Simulation summary

Compound & Symmetry & Method & Remark & Formation energy [eV/atom] \\
\hline
scandium gallium silicide (Sc₃Ga₄Si₂) & P-62m, no. 189 & DFT-PBEsol & - & -0.6 \\
Na₂CdSiSe₂Te₂ & C2, no. 5 & PBEsol+D3 & doubtful: it includes the strain energy of another functional's geometry & -0.6 \\
Ag-Pd-Pt compound Ag₂PdPt₅ & Amm2, no. 38 & PET-OMAD-S (machine-learned potential) & - & 0.0 \\
Ag-Cu compound Ag₅Cu₃ & P4/mmm, no. 123 & DFT-PBEsol & - & 0.0 \\
Sr2Hf3O8 & C2/m & MACE-MPA-0 (machine-learned potential) & - & -3.6 \\
LiLa₂AuO₂Te₂ & P-4m2, no. 115 & MACE-MPA-0 (machine-learned potential) & - & -2.2 \\
Mo-Ru-Al compound Mo₂Ru₃Al & P4/mmm, no. 123 & DFT-PBEsol & - & -0.2 \\
InSbTe₂Se & P2₁/m, no. 11 & rVV10 & - & -0.1 \\
KBrCl₂ & P6₃/mmc, no. 194 & r²SCAN+D3(BJ) & - & -1.3 \\
CaAs₂O₆ & C2/m, no. 12 & DFT-r2SCAN & - & -1.8 \\
LiZnBO₃ & P-1, no. 2 & DFT-PBEsol & - & -2.1 \\
V₄Cu₂CN & P-3m1, no. 164 & r²SCAN+SOC & - & -0.5 \\
Ti-V-Cu compound Ti₂V₃Cu & R-3m, no. 166 & DFT-HSE06 & - & 0.1 \\
Zn₂Cd₂SSe₂Te & Amm2, no. 38 & DFT-r2SCAN & - & -0.7 \\
MgZn₃Si₂O₈ & Cm, no. 8 & DFT-r2SCAN & - & -2.2 \\
Re₂MoS₄SeTe & Cm, no. 8 & r²SCAN+D3(BJ) & - & -0.6 \\